When tetragonal BaTe2(112)/cubic KMgH3(110) is calculated with r2SCAN+rVV10, the ideal work of separation is 0.74 J m-2, the minimum interfacial distance is 2.19 Å and the interface dipole Δ is 0.05 eV.